First-principles data

Compound; Symmetry; Case; Functional; Remark; Result
hydroxylated (1̄11) surface of monoclinic HfO₂ (2.3 terminal OH/nm², 2.3 bridging OH/nm², 2.3 H₂O/nm²); -; "C atom (in C2H6Al; bonded to 3 H and Al; C-Al 1.96 Å) of the adsorbed product of the step O-H* + AlMe3 → O-AlMe2* + CH4, adsorbed at a surface density of 0.76 × 10¹⁴ per cm²"; PBEsol ΔSCF on r2SCAN+rVV10 geometries; "its lab check passed, but had no case like this; the product may have lower forms"; core-level C 1s binding energy (from the vacuum level of the adsorbate-free surface, calibrated to one measured line) 288.12 eV
ZnO; -; Na_Zn–Na_Zn center, charge -1, spin 1/2, about Cs symmetry, nucleus: O with 2 Zn at 1.98 Å and 2 Na at 2.25 to 2.27 Å, with the most spin; PBEsol on HSE06 geometries; another electronic state than HSE06's; "isotropic ¹⁷O hyperfine coupling a -12.5 MHz; axial ¹⁷O hyperfine coupling b (A∥ = a + 2b) -49.9 MHz; quadrupole coupling eQVzz/h of ¹⁷O -3.83 MHz; net spin on the atom (in its Voronoi cell) 0.356 electrons"
Ru; P6₃/mmc, no. 194; randomly distributed W_Ru substitutional defects, defect-to-lattice-site ratio 12.0:100; LDA on PBEsol geometries; -; density of states at the Fermi level 0.77 states/(eV atom)
C; Fd3̄m, no. 227; Y_C, charge +2, spin 3/2, about C3v symmetry, nucleus: C with 4 C at 1.52 to 1.54 Å, 3.57 Å from the atom with the most spin, mean of 6 alike; DD-PBE0 on HSE06 geometries; the ground state is unsure; "isotropic ¹³C hyperfine coupling a 4.71 MHz; axial ¹³C hyperfine coupling b (A∥ = a + 2b) 0.85 MHz; net spin on the atom (in its Voronoi cell) 0.018 electrons"
GaN; -; Mn_Ga–P_N center, charge 0, spin 2, about C3v symmetry, nucleus: N with 4 Ga at 1.98 to 2.01 Å, 2.65 Å from the atom with the most spin; HSE; -; net p spin on the atom (in its PAW sphere) 0.005 electrons
a shorted capacitor of polar (Pca21) Hf0.5Zr0.5O2 (001) between Mo(110) electrodes; -; 8 cation planes thick, ordered alloy, bcc Mo strained to fit the film, abrupt single-domain model, polarization counted from cubic fluorite, with 1/2 N added for each outermost cation at its top interface, polarized toward the top interface; PBEsol on r2SCAN+rVV10 geometries; not checked against measurements; out-of-plane electric field in the film (negative if it opposes the polarization) 0.8 MV/cm
amorphous Nb₂O₅ network; -; one triplet O2 molecule, static geometry at the minimum-energy site of one simulation cell, centre 2.83 Å from the closest atom of the guest-free glass, closest contact O···Nb = 2.82 Å; r2SCAN+rVV10; "a learned potential made the glass; the search can miss sites where the gas takes an electron or reacts"; "Bader charge of the molecule -0.01 e; share of the free molecule's spin that stays on it 0.98; bond length in the molecule 1.223 Å; largest displacement of an atom of the glass 0.07 Å; strain energy of the glass 0.02 eV"
amorphous mixed oxide of indium, gallium and zinc in the atomic proportions 3:2:1; -; "In atom (with a share of the trapped electrons; neighbours O at 2.05, 2.09 and 2.23 Å; nearest metal Ga at 2.62 Å; 2.1 Å from the defect) at an O vacancy holding one H (charge -1; as H on metal; the missing O was bonded to 2 In, 1 Ga and 1 Zn; nearest metals Ga at 2.1 Å, In at 2.1 Å, Zn at 2.5 Å, In at 2.5 Å and In at 3.6 Å)"; r2SCAN ΔSCF; "not checked against measurements; a learned potential made the glass; metals trap two of the electrons, and in HSE06 such forms are almost never as stable as charge +1; includes a lasting rearrangement of the glass; without the cell's charged background, about 0.2 eV higher per unit of positive charge"; core-level In 3d binding-energy shift (relative to its element's mean in the defect-free film) -0.12 eV